{"formula": "180° DW on (010) in o-HfO₂ (Pca21)", "case": "tetragonal displacement pattern conserved, polar layers translated by 1/2 unit cell, (εa, εb) = (0%, +1.5%) perpendicular to P", "xc": "LDA on r2SCAN+rVV10 geometries", "remark": "not checked against measurements", "wall energy [mJ/m²]": 375, "areal energy barrier for the whole domain wall to move by one step, oxygen not leaving its cation tetrahedron [mJ/m²]": 110.3}
{"formula": "gas-phase reaction CrI → Cr + I", "xc": "a collision-limit estimate on ωB97M-V//PBE0-D3(BJ)", "remark": "not checked against measurements", "log10(k∞,max/s⁻¹) at 200 °C": -13.6, "log10(k∞,max/s⁻¹) at 300 °C": -8.8, "log10(k∞,max/s⁻¹) at 400 °C": -5.4}
{"formula": "β-Si3N4", "sg": "P63/m", "case": "Fe on Si's site, charge +1, spin 5/2, about Cs symmetry, nucleus: Si with 4 N at 1.71 to 1.76 Å, 3.23 Å from the atom with the most spin", "xc": "HSE06", "remark": "a state with opposed spins is lower; not HSE06's ground state", "spin-up minus spin-down electron count in the atom's Voronoi cell [electrons]": 0.009, "integrated s spin density inside the atomic PAW sphere [electrons]": -0.003, "p contribution to the site's PAW-sphere spin magnetisation [electrons]": -0.004, "d-orbital spin population in the atom's PAW sphere [electrons]": 0.008}
{"formula": "polar orthorhombic (Pca21) HfO2 with La on 6.25% of the cation sites, Gd on 6.25% of the cation sites and compensating vacancies on 3.12% of the O sites", "case": "stress-free, one quasi-random Hf28La2Gd2O62 cell, single domain, axis 1 the long one and 3 along the polarization as counted from fluorite", "xc": "HSE06", "remark": "not checked against measurements; the polar phase is strongly distorted", "stiffness coefficient C44 [GPa]": 69, "stiffness coefficient C55 [GPa]": 63, "stiffness coefficient C66 [GPa]": 88}
{"formula": "adsorbate-free Ir(111)", "case": "surface Ir atom (bonded to 9 Ir, and to Cl of the adsorbate; level with the adsorbate-free surface's top heavy atom; one of 5 alike) beside reacted WCl6 (split into Cl5W (on Ir) and Cl (on Ir)), θ = 0.98 nm⁻²", "xc": "PBEsol ΔSCF on r2SCAN+rVV10 geometries", "remark": "its lab check passed, but had no case like this; other products may be lower", "BE(Ir 4f7/2) relative to the Fermi edge with single-line experimental calibration [eV]": 60.53, "Ir 4f7/2 binding energy shift relative to the substrate peak [eV]": -0.28}
{"formula": "(101̄4) facet of NiCl₂", "case": "reaction Ni* + DME(g) → Ni(DME)* (DME = 1,2-dimethoxyethane) at a top Ni atom (originally bonded to 5 Cl), 1.44 nm² surface cell", "xc": "r2SCAN+rVV10", "remark": "not checked against measurements", "energy of reaction for ligand uptake [eV]": -1.24}
{"formula": "MnP-type PtSi", "case": "r2SCAN-relaxed structure, b < a < c", "xc": "LAK + Boltzmann transport with a constant mean free path", "remark": "not checked against measurements; the lattice has imaginary phonons at 295 K in one or more functionals", "three-axis-averaged transverse orbital Δρ/ρ(0) at Bℓ = 100 T nm (ℓ the mean free path) [%]": 1.4, "three-axis-averaged transverse orbital Δρ/ρ(0) at Bℓ = 1000 T nm (ℓ the mean free path) [%]": 33, "longitudinal Lorentz-force magnetoresistance Δρ/ρ0 (three-axis mean, B × mean free path = 100 T nm) [%]": 0.50, "longitudinal Lorentz-force magnetoresistance Δρ/ρ0 (three-axis mean, B × mean free path = 1000 T nm) [%]": 10}
{"formula": "one H atom interacting with a free-standing 1H-WS₂ monolayer containing one V_S on its top face", "xc": "rev-vdW-DF2 on r2SCAN+rVV10 geometries", "remark": "barely checked against measurements", "E(host) + E(free atom) − E(host + atom) at the lowest-energy site [eV]": 2.48, "energy relative to ½ H2 (at its deepest site) [eV]": -0.060}
{"formula": "Si", "sg": "Fd3̄m", "case": "periodically ordered alloy containing 1 As_Si per 16 Si lattice sites, charge-neutral Si₁₅As cell with F4̄3m symmetry, under [111] uniaxial tensile stress, remaining stresses zero", "xc": "r2SCAN", "smallest silicon–arsenic separation at maximum stress between atoms that were neighbours at zero strain [Å]": 2.42, "longest Si-As distance at maximum stress among pairs that are neighbours in the undeformed lattice [Å]": 3.05, "minimum Si–Si distance at maximum stress among atoms that are neighbors in the unstrained crystal [Å]": 2.33, "longest Si–Si bond length at peak stress (bonds as defined in the unstrained crystal) [Å]": 2.79}
{"formula": "ferroelectric LiTaO₃", "case": "B replacing Li", "xc": "DD-RSH-CAM", "remark": "a charge may not be stable", "zero-phonon energy for hole capture at a centre of charge +1 [eV]": 5.69, "Franck–Condon relaxation energy on hole trapping by the +1 charge state [eV]": 0.89, "average vibrational quantum for hole capture by a center of charge +1 [meV]": 93, "lower bound on the HR factor for hole capture at charge +1": 9.6, "classical barrier ΔEb for non-radiative hole capture in the +1 charge state [eV]": 6.45, "emission peak energy for radiative hole capture in charge state +1 [eV]": 4.79}
{"formula": "TiSi₂", "sg": "Fddd", "case": "Co replacing Si, a < b < c axis setting", "xc": "PBEsol", "remark": "not checked against measurements; it's magnetic in only some functionals", "formation energy above that of the most favorable Co site, at the Ti-rich extreme where the formation energy of a native defect falls to zero [eV]": 0.00, "formation energy above that of the most favorable Co site, at the Si-rich extreme where the formation energy of a native defect falls to zero [eV]": 4.22, "E_f − E_f,min for Co sites at mid-range chemical potentials [eV]": 1.58}
{"formula": "amorphous SiO₂ with 4.1 OH/nm²", "case": "band of the O-H stretch of weakly hydrogen-bonded OH bonded to Si (3 modes per cell) at the reacting site after the step O-H* + HfCl4 → O-HfCl3* + HCl, cell area 1.5 nm²", "xc": "rev-vdW-DF2", "remark": "one small patch, and a learned potential made the glass; the product may have lower forms", "d_avg of the bonds involved in the stretching mode [Å]": 0.976}